Computed values

At the DD-r²SCANH with spin-orbit coupling level, SrCaO2 (space group R-3m) shows a DD-r2SCANH minimum direct gap minus fundamental gap of 0.25 eV.
According to DD-r²SCANH with spin-orbit coupling, SrBiO2I (space group Cmcm) has a DD-r2SCANH minimum direct gap minus fundamental gap of 0.17 eV.
According to DD-r²SCANH with spin-orbit coupling, rhombohedral CuBe2O2F (space group R-3m) has a DD-r2SCANH minimum direct gap minus fundamental gap of 0.00 eV.
At the DD-r²SCANH with spin-orbit coupling level, pyrochlore Cd2Sb2O7 shows a DD-r2SCANH minimum direct gap minus fundamental gap of 0.09 eV.